Task: estimate the HSE06 result for LiFeSn2O6 (R3).
Answer: computed band gap 3.5 eV

Task: estimate the HSE06 result for the (11-20) face of InGa4NAs4 (R3m) (film 7.8 angstroms in thickness).
Answer: computed band gap 1.6 eV

Task: estimate the LDA (VWN) result for AuAg (P-3m1).
Answer: computed band gap 0.0 eV

Task: estimate the HSE06 result for the (0001) surface of Mg3Zr4 (P63/m) (5.0 Å film).
Answer: computed band gap 0.0 eV